First-principles data

| compound | symmetry | system | method | remark | result |
|---|---|---|---|---|---|
| MgCd7O8 | P3m1 | point defect Cu_Cd (site 2 of 3), 1 out of 21 | HSE06 | doubtful: it includes the strain energy of another functional's geometry | ΔE_sub 1.49 eV |
| Cu3PSe4 | P-43m | - | r²SCAN | - | unit-cell parameter a 5.476 angstrom |
| Zr2Pd2InSb | I-42d | point defect Ir_Pd, 1 out of 8 | PET-OMat-S (machine-learned potential) | - | ΔE_sub -0.26 eV |
| Ta4RhCo | P4/mcc | (101) surface, d_slab = 5.8 Å | PBEsol | - | work function Φ 4.33 eV |
| Y6Ga6SeS2 | C2/m | - | r²SCAN | - | volume per atom 21.5 A^3/atom |
| La6Sn2NO | Fm-3m | Al substituting for Sn, 1 in 8 | PBEsol | - | DOS near EF (about ±0.4 eV) 0.729 states/eV per atom |
| Rh3GeBi2 | Cmc21 | - | r2SCAN+D3(BJ) | - | computed bandgap 0.00 eV |
| Ca4CdAg3 | Im-3m | - | PET-OMat-S (machine-learned potential) | - | polycrystalline shear wave velocity 1.815 km s⁻¹; Debye temperature ΘD from the average sound velocity 202.2 K |